Task: estimate the DFT-HSE06 result for Mg4CdTe5 in P21.
Answer: computed smallest direct band-gap energy E_g,dir 2.99 eV and computed band gap with SOC 2.70 eV

Q: What does RPA on RPBE's orbitals, for r²SCAN+rVV10's lowest face give for Na2Ni2Rh2AlSi3 in P4mm?
A: The surface energy γ (RPA) is 0.35 J m⁻².

Q: What does DFT-HSE06 give for rhenium(VII) oxide in P21/m?
A: The computed electronic band gap is 4.05 eV.

Q: What does DFT-r2SCAN give for the (10-11) surface plane of WCS in P63mc (remark: may be polar)?
A: The surface energy is 1.84 J m⁻².

Q: What does DFT-r2SCAN give for Ag2ZnSnS4 in I-42m?
A: The computed smallest direct band-gap energy E_g,dir is 0.67 eV.

Task: estimate the r²SCAN+rVV10 result for KSc12Te15 in P-62m.
Answer: formation energy from the elements -1.40 eV/atom

Task: estimate the r²SCAN+U+rVV10 with independent particles and HSE06's gap, at long wavelengths result for ThTaMoO6 in Pna21 (gap: HSE06, wavelength: 589, thickness: 500).
Answer: static refractive index in the independent-particle approximation 2.25 and static birefringence Δn (IPA) 0.070

Task: estimate the r²SCANh result for Ca7CuZn8O16 in P21.
Answer: formation energy from the elements -2.23 eV/atom